Calculated properties

The Rh_Co defect (site 1 of 2) in Co4Cu9Ru (space group P-6m2) (25% Rh) was studied in HSE, where its electronic density of states near the Fermi level (within about 0.4 eV) equals 0.384 states/eV per atom, its spin polarization P close to the Fermi level equals -17.97 %, its net μ_spin per cell equals 6.825 μB and its largest atomic spin magnetic moment equals 2.175 μB.
Within GGA-PBEsol, a neutral In-on-Sc antisite in Sc2In2S (space group R-3m) (35-atom cell) is found to have an electronic density of states near the Fermi level (within about 0.4 eV) of 0.576 states/eV per atom.
A neutral Sn vacancy in Ti4InSnC2 (space group P-6m2) (32-atom cell) was studied in GGA-PBEsol, where its electronic density of states near the Fermi level (within about 0.4 eV) equals 0.476 states/eV per atom.
Within GGA-PBEsol, the v_Pd (q = 0) defect (7-fold site) in Pd3Te4 (space group C2/m) (28-atom cell) is found to have an electronic density of states near the Fermi level (within about 0.4 eV) of 0.513 states/eV per atom.
Within LDA, the v_In (q = 0) defect (site 2 of 2) in AgIn4Mg5 (space group P4/mmm) (40-atom cell) is found to have an electronic density of states near the Fermi level (within about 0.4 eV) of 0.362 states/eV per atom.
Al5Co4Ti (space group P4/mmm) was studied in GGA-PBEsol, where its electronic density of states near the Fermi level (within about 0.4 eV) equals 0.539 states/eV per atom.
The Te_i (q = 0) defect in SnTe8Zr3 (space group P6_3mc) (24-atom cell) was studied in r²SCAN, where its electronic density of states near the Fermi level (within about 0.4 eV) equals 0.265 states/eV per atom.
The Si_Pd (q = 0) defect (3-fold site) in Pd2PtRu3Si3 (space group Pm) (36-atom cell) was studied in r²SCAN (remark: doubtful: the cell, or its vacuum, may be too small for this result), where its electronic density of states near the Fermi level (within about 0.4 eV) equals 0.597 states/eV per atom.